1. AgCu2TaSe4 (P-42m), (001) surface, ending in half a plane of Ag over 2 Se, from the bulk band edges: r2SCAN+rVV10 ionization potential 4.36 eV
2. Cu3Ga2(SeO3)6 (P21/c), (010) surface, ending in Cu (out of CuGa2) over 3 O (out of 4 O), SeO, Cu, SeO (out of Se2O), 2 O, half a plane of O and Se2O, from the bulk band edges: HSE06 ionization potential 7.51 eV
3. ordered Hf0.5Zr0.5O2(110) (I4_1md), terminated by 2 O, with HfZr beneath, from the bulk band edges: r2SCAN ionization potential 7.85 eV
4. Na2AuBi(310) (Cmcm), Bi-terminated, with Na beneath, from the bulk band edges: r2SCAN+rVV10 ionization potential 3.61 eV
5. Mg2Ga2Se3S2(0001) (P-3m1), Se-terminated, with Ga beneath, from the bulk band edges: r2SCAN+rVV10 ionization potential 5.13 eV
6. InAl4Sb5 (Imm2), (110) surface, ending in half a plane of In over Sb, from the bulk band edges: HSE06 ionization potential 4.96 eV
7. K2AgTaS4(010) (Fddd), terminated by 2 S, with K2AgTa beneath, from the bulk band edges: r2SCAN+rVV10 ionization potential 5.82 eV
8. BaMnBiF (P4/nmm), (100) surface, ending in BaMnBiF over BaMnBiF, from the bulk band edges: HSE06 ionization potential 3.67 eV
9. LiHF2 (R-3m), (01-12) surface, ending in F over LiH, from the bulk band edges: r2SCAN ionization potential 9.36 eV
10. MoO3 (R3c), (11-20) surface, ending in half a plane of O over half a plane of O and O, from the bulk band edges: HSE06 ionization potential 9.69 eV [experimental value: MoO3 (Pnma): ionisation energy 9.5 eV]
11. CsReO4 (Pnma), (101) surface, ending in O over Cs, from the bulk band edges: HSE06 ionization potential 7.95 eV
12. Ni3Sn(PO4)4(10-1) (Pm), terminated by half a layer of O, with 2 O and O beneath, from the bulk band edges: r2SCAN ionization potential 6.85 eV
13. RbZn2(HPO4)(PO4) (P-1), (010) surface, ending in H over ZnO2, from the bulk band edges: r2SCAN ionization potential 6.52 eV
14. low-temperature monoclinic BaBiO3 (P21/c), (10-1) surface, ending in half a plane of O over O, from the bulk band edges: HSE06 ionization potential 4.80 eV
15. Na2Cr2O7(001) (P-1), Na-terminated, with NaO beneath, from the bulk band edges: HSE06 ionization potential 7.40 eV
16. KScO2(10-14) (R-3m), O-terminated, with KSc beneath, from the bulk band edges: HSE06 ionization potential 4.92 eV